Simulation summary

DD-RSH-CAM predicts that an As substitutional on N (AsN) in Si2CN4 in Aea2, no. 41 (Wyckoff 8b site, 1-fold coordinated by C, mean neighbour distance 1.21 Å) (remark: this charge state isn't settled) has a distance from the As atom to its nearest neighbour, C (charge +2) of 1.91 Å, a displacement of the As atom from the lattice site (charge +2) of 1.40 Å, a distance from the As atom to its nearest neighbour, C (charge +1) of 1.82 Å, a displacement of the As atom from the lattice site (charge +1) of 1.11 Å, a distance from the As atom to its nearest neighbour, C (charge 0) of 1.78 Å and a displacement of the As atom from the lattice site (charge 0) of 1.01 Å. r2SCAN gives As in an interstitial position (As_i) in 4H-SiC (remark: the guest may have taken a host atom's site; this charge state isn't settled) a distance from the As atom to its nearest neighbour, C (charge +5) of 1.91 Å, a distance from the As atom to its nearest neighbour, Si (charge +2) of 2.20 Å, a distance from the As atom to its nearest neighbour, Si (charge +1) of 2.19 Å, a distance from the As atom to its nearest neighbour, Si (charge 0) of 2.20 Å and a distance from the As atom to its nearest neighbour, Si (charge -1) of 2.17 Å. r2SCAN gives substitutional As (AsC) in diamond (C) a distance from the As atom to its nearest neighbour, C (charge +1) of 1.76 Å, a displacement of the As atom from the lattice site (charge +1) of 0.00 Å, a distance from the As atom to its nearest neighbour, C (charge 0) of 1.76 Å and a displacement of the As atom from the lattice site (charge 0) of 0.00 Å.